DFT results

crystal; space group; case; functional; remark; formation energy [eV]
monoclinic ordered InAs0.8Sb0.2; #8; neutral point defect V_As (site 1 of 2), 30-atom supercell, referenced to the pure elements; vdW-DF-C09; doubtful: it includes the strain energy of another functional's geometry; 2.3
tetragonal MnLiCsTe2; #119; neutral point defect Li_i, 45-atom supercell, referenced to the pure elements; PET-OMat-S (machine-learned potential); not the ground state; -0.1
triclinic Cr2MnSe4; #2; neutral point defect Se_i, 28-atom supercell, referenced to the pure elements; r2SCAN; doubtful: it includes the strain energy of another functional's geometry; 4.4
monoclinic Co4MoTa; #12; neutral point defect Co_Mo, 36-atom supercell, referenced to the pure elements; PBEsol; doubtful: it relaxed to a cell whose proportions differ from the given one's by over 8%; 0.5
monoclinic VTi2HfO8; #8; neutral point defect v_O (site 3 of 8), 36-atom supercell, referenced to the pure elements; SOGGA11; doubtful: it includes the strain energy of another functional's geometry; 4.2
KLi6IrO6; R-3m; neutral Ir-on-Li antisite, 28-atom cell, from the pure elements; r2SCAN; -; 5.0
Ba2AuSb; P4/mmm; neutral Au vacancy, 32-atom cell, from the pure elements; PET-OMat-S (machine-learned potential); -; 0.8
hexagonal Sn2CoZr6; #189; neutral point defect V_Zr (13-fold site), 27-atom supercell, referenced to the pure elements; PBEsol; -; 2.6
GaAl3P2As2; R3m; neutral F interstitial, 32-atom cell, from the pure elements; LDA; doubtful: it includes the strain energy of another functional's geometry; -2.4
cubic Al5LiO8; #212; neutral point defect Al_Li, 56-atom supercell, referenced to the pure elements; r2SCAN; -; 7.0
cubic GaAgScLa; #216; neutral point defect Sc_La, 32-atom supercell, referenced to the pure elements; r²SCAN+SOC; -; -0.2
HfTi3C2; P-3m1; neutral Ti-on-Hf antisite, 36-atom cell, from the pure elements; vdW-DF3-opt2; doubtful: it includes the strain energy of another functional's geometry; 0.1
cubic Sc2LaO4; #227; neutral point defect Sc_La, 56-atom supercell, referenced to the pure elements; PBEsol; -; 0.0
cubic WV4Zr; #216; neutral point defect v_W, 24-atom supercell, referenced to the pure elements; PBEsol; -; 4.8
monoclinic Ge8Si5C3; #8; neutral point defect V_C (site 1 of 3), 48-atom supercell, referenced to the pure elements; r²SCAN+rVV10; -; -0.5
KAgO2; Pmmm; neutral K vacancy, 32-atom cell, from the pure elements; PBEsol; -; 3.3
triclinic Sn2SiGe3; #1; neutral point defect V_Sn (next to 3 Ge and 1 Sn), 24-atom supercell, referenced to the pure elements; PBEsol+SOC; doubtful: it includes the strain energy of another functional's geometry; 1.9
tetragonal Al8Cu3Ni3Ir2; #99; neutral point defect V_Ir (8-fold site), 32-atom supercell, referenced to the pure elements; SCAN+rVV10; doubtful: it includes the strain energy of another functional's geometry; 2.7
monoclinic Ag5PdBa6; #12; neutral point defect Pd_Ag (next to 8 Ba), 36-atom supercell, referenced to the pure elements; r²SCAN+D3(BJ)-ATM; -; -0.7
trigonal OsPbBaO6; #149; neutral point defect Pb_i, 27-atom supercell, referenced to the pure elements; PBEsol; -; -0.2
LiAg3I4; I-42m; neutral Ag vacancy (site 2 of 2), 32-atom cell, from the pure elements; SevenNet-l3i5 (machine-learned potential); -; 0.3
Pb6SnSe4Te3; Cm; neutral Se vacancy (site 2 of 4), 42-atom cell, from the pure elements; HSE06; doubtful: it includes the strain energy of another functional's geometry; 2.3
triclinic ordered Ge1.5Si5.5C; #1; neutral point defect V_Si (site 6 of 11), 32-atom supercell, referenced to the pure elements; HSE06; doubtful: it includes the strain energy of another functional's geometry; 1.9
ZrTiAu6; C2/m; neutral Ti-on-Au antisite (next to 8 Au, 2 Ti and 2 Zr), 32-atom cell, from the pure elements; vdW-DF-C09; doubtful: it includes the strain energy of another functional's geometry; 0.1
hexagonal Ir3Ti5; #193; neutral point defect N_i, 32-atom supercell, referenced to the pure elements; r2SCAN; -; -3.6
tetragonal Ca8N4Se; #119; neutral point defect Ca_i, 26-atom supercell, referenced to the pure elements; PBEsol; -; 1.1
orthorhombic Sn4AuK3; #59; neutral point defect V_Sn (site 2 of 2), 32-atom supercell, referenced to the pure elements; HSE06; doubtful: it includes the strain energy of another functional's geometry; 1.6
orthorhombic RbAsO2; #57; neutral point defect V_As, 32-atom supercell, referenced to the pure elements; HSE06; doubtful: it includes the strain energy of another functional's geometry; 6.5
rhombohedral Ga6PAs5; #146; neutral point defect P_Ga (site 1 of 4), 24-atom supercell, referenced to the pure elements; PBEsol+D3; doubtful: it includes the strain energy of another functional's geometry; 2.3
orthorhombic WMnO4; #63; neutral point defect V_Mn, 36-atom supercell, referenced to the pure elements; r²SCAN+rVV10; not the ground state; 3.7
tetragonal AuPt9Nb2; #123; neutral point defect V_Nb, 24-atom supercell, referenced to the pure elements; PET-OMAD-S (machine-learned potential); -; 3.1
cobalt yellow (CoK3N6O12); -; neutral point defect H_i, 44-atom supercell, referenced to the pure elements; HSE06; doubtful: it includes the strain energy of another functional's geometry; 0.6